Calculated properties

Crystal	System	Method	Remark	Segregation energy at the most stable site, relative to the most stable site in bulk Mo (negative = bound) [eV]
Ni at the bcc Mo Σ5(001) twist boundary	1.01 solute atoms/nm²	RPBE	the same calculation in r2SCAN missed its lab check	-1.10